Simulation summary

RhPdB (Fdd2) | RPBE | adsorption energy of H by RPBE -0.337 eV | adsorption energy of CO by RPBE -1.38 eV | adsorption energy of H less that of CO by RPBE 1.04 eV
Lu2RhAl4Si2 (I4/mmm), (112) surface | DFT (r2SCAN) | work function 4.07 eV
As2Ga2Sr (P2/m, #10) | r²SCAN+rVV10 | density 5.20 g/cm³ | energy above competing phases -24 meV/atom | cohesive energy 3.61 eV/atom; vs experiment: density 5.175 g/cm³ (monoclinic, 200 K, X-ray density)
As3GeHf2 (P-4m2, #115) | DFT (r2SCAN) | formation energy -0.79 eV per atom
brannerite-type cadmium metavanadate (C2/m, #12), (20-1) slab | DFT (r2SCAN) | surface energy 0.65 J/m²
Ag2GeTe4Tl2 (Ibam, #72) | r²SCAN+rVV10 | volume 30.6 Å³ per atom
Ir2Mg (P63/mmc, #194), (10-11) slab | DFT (r2SCAN) | work function 4.42 eV
Li3AsO4 (Pmn21), neutral O vacancy, O-rich | DFT (r2SCAN) | formation energy 3.47 eV
Ca3NF3 (Pm-3m), (310) surface | r²SCAN+rVV10 | surface energy 0.97 J/m²
C5Nb5Zr (C2/m, #12) | DFT-PBEsol | shear modulus 171 GPa | Young's modulus 422 GPa
Nb6OsPt (Pm-3, #200) | DFT (r2SCAN) | magnetic moment 0.00 μB per atom
Ca3Al3SbSi2O14 (P321) | hybrid DFT (HSE06) | computed band gap 6.04 eV
post-perovskite magnesium metagermanate | r²SCAN+rVV10 | density 5.33 g/cm³ | energy above competing phases 125 meV/atom | cohesive energy 5.15 eV/atom; vs experiment: MgGeO3 (ilmenite, R-3): density 4.97 g/cm³
Co3Ga2La (P6/mmm, #191) | DFT (r2SCAN) | mean energy of a set of vacancies 0.73 eV
Sc2S3 (Fddd) | hybrid DFT (HSE06) | formation energy -2.15 eV per atom; vs experiment: formation enthalpy -1171.5 kJ/mol (298 K)
Al2WO6 (P-31m) | hybrid DFT (HSE06) | computed least direct gap 4.36 eV | density 6.67 g/cm³ | energy above competing phases 71 meV/atom
Pb15CoS48 (Cm) | r²SCAN+rVV10 | volume 25.7 Å³ per atom
Y2Zn3 (Immm, #71) | DFT (r2SCAN) | density 5.90 g/cm³ | energy above competing phases 75 meV/atom | cohesive energy 2.88 eV/atom | states at Fermi level 0.78 per eV per atom
AgAs2Pr (P4/nmm, #129), (112) slab | DFT (r2SCAN) (remark: on (112), nearest to Ag and As) | barrier to splitting adsorbed H2 in r2SCAN 0.73 eV | barrier to splitting gaseous H2 in r2SCAN 0.558 eV | energy of H2's fragments side by side in r2SCAN -0.53 eV | transition-state energy for splitting H2 in r2SCAN 0.56 eV
PbB2Se4 (P21/c) | DFT (r2SCAN) | volume 23.2 Å³ per atom
Bi2In2Sr (P63/mmc, #194) | DFT (r2SCAN) | shear modulus 20 GPa | Young's modulus 50 GPa
As7C8CoTi16 (Amm2, #38) | DFT (r2SCAN) | density 5.67 g/cm³ | energy above competing phases 78 meV/atom | cohesive energy 5.95 eV/atom | states at Fermi level 0.50 per eV per atom
Sc2TiO5 (Cmcm) | r²SCAN+rVV10 | density 3.64 g/cm³ | energy above competing phases 13 meV/atom | cohesive energy 7.15 eV/atom
Bi2O7Te2 (C2/m, #12) | DFT (r2SCAN) | depth of the self-trapped electron's level 1.95 eV | electron self-trapping energy 0.47 eV